Computed values

clean GaAs(111)B-2×2, neutral Si atom on As's site, 1.66 nm² cell by rev-vdW-DF2//r2SCAN+rVV10 (remark: r2SCAN+rVV10 missed its lab check) => 5th-layer-to-adatom segregation energy (negative if favourable) 0.03 eV, E_seg (atomic layer 5 → adatom-bearing site in layer 1, negative = favorable) -0.07 eV, E_seg from atomic layer 5 to a 3-fold surface-layer site (negative if favourable) 0.49 eV, segregation energy E_seg in the third atomic layer relative to the fifth (negative if favourable) 0.03 eV
clean InN(0001) 2x2, In adatom model, neutral Si atom on In's site, 1.30 nm² cell by RPBE//r2SCAN+rVV10 (remark: r2SCAN+rVV10 missed its lab check; the polar slab has an unscreened field) => 5th-layer-to-adatom segregation energy (negative if favourable) 2.91 eV, E_seg (atomic layer 5 → adatom-bearing site in layer 1, negative = favorable) 0.31 eV, E_seg from atomic layer 5 to a 3-fold surface-layer site (negative if favourable) 0.38 eV, segregation energy E_seg in the third atomic layer relative to the fifth (negative if favourable) -0.22 eV